SiS2-type beryllium bromide (120) (Br termination above Be2Br2) was studied in r2SCAN+rVV10, where its theoretical surface band gap equals 5.84 eV.